DFT results

C20H22N2O10 in P-1; r2SCAN + SOC; VB spin splitting: 0.00 meV; spin-splitting coefficient αVB: 0.00 eV Å; conduction-electron spin splitting: 0.00 meV; CB spin-splitting coefficient α: 0.00 eV Å
ZrAgZn in P6̄m2; r²SCAN; Drude plasma frequency: 4.56 eV; root-mean-square Fermi velocity: 4.84 ×10⁵ m/s; bulk resistivity × electron mean free path: 12.5 ×10⁻¹⁶ Ω m²; plasma frequency along the direction where it is lowest: 2.78 eV; ħω_p (max): 6.84 eV; electrical resistivity times electron mean free path (ρ·λ) for transport along the best axis: 6.00 ×10⁻¹⁶ Ω m²